crystal  symmetry  case  method  remark  result
HfNb2TiO8  Cmm2  +1.5% biaxial strain in the (010) plane  LAK  doubtful: the average over energy may be far from the value at the Fermi level itself, and can even change the other way  electronic density of states near the Fermi level (within about 0.4 eV) 0.371 states/eV per atom
CoNi3Si4  Pm  [010] axis strained uniaxially by +3%  CHGNet 0.3.0 (machine-learned potential)  doubtful: it relaxed to a cell whose proportions differ from the given one's by over 8%  E(ε) − E(0) 2.338 meV atom⁻¹; uniaxial stress (tension positive) 2.390 GPa
GeTi2O6  C2  -  DFT-PBE  -  B0 12 GPa
InGaY2N4  P-42m  +0.75% biaxial strain in the (100) plane  PBE0@PBE  -  calculated band-gap energy 2.22 eV
Ti2MoVSi4  Pmm2  +1.5% biaxial strain in the (010) plane  DFT-PBE  -  average volume per atom 14.8 A^3/atom
ScGa2P2As  P-6m2  with the lattice vectors of ScIn2P2As  DFT (LDA)  -  electronic density of states near the Fermi level (within about 0.2 eV) 0.228 states/eV per atom
CaMgOS  R3m  -  BLYP  doubtful: the cell's symmetry or starting geometry may have kept it from a lower structure  average volume per atom 16.7 A^3/atom
MoSSe  P-3m1  -  GFN1-xTB (tight binding)  doubtful: it relaxed to a cell whose proportions differ from the given one's by over 8%  relative energy vs. P3m1 ordering -4.547 meV atom⁻¹